compound & method & remark & result \\
\hline
amorphous 44.4HfO2·32.1SiO2·14.2Nb2O5·9.3Y2O3 & r²SCAN+rVV10 & a learned potential made the glass; this method failed its lab check; its conductivities tend to be low & Allen-Feldman thermal conductivity at 100 K 0.370 W m⁻¹ K⁻¹; Allen-Feldman thermal conductivity at 150 K 0.503 W m⁻¹ K⁻¹; Allen-Feldman thermal conductivity at 200 K 0.599 W m⁻¹ K⁻¹; Allen-Feldman thermal conductivity at 250 K 0.670 W m⁻¹ K⁻¹; Allen-Feldman thermal conductivity at 400 K 0.789 W m⁻¹ K⁻¹; Allen-Feldman thermal conductivity at 500 K 0.828 W m⁻¹ K⁻¹ \\
a-Zr0.57Y0.43O1.388N0.264 & r²SCAN with HSE06's shift & a learned potential made the glass & calculated Eg (Tauc) 3.725 eV; n(633 nm) 2.239 \\